ωB97X-D3(BJ) predicts that gaseous Ti(NHMe)(NMe2)3⁺ (doublet, cation of: tris(dimethylamido)(methylamido)titanium) has a shortest central atom–ligand distance d(Ti–N) of 1.846 Å, a longest centre–ligand distance r$_{max}$(Ti–N) of 2.119 Å, a minimum N-Ti-N angle of 103 deg and a maximum bond angle θ(N-Ti-N) of 115 deg.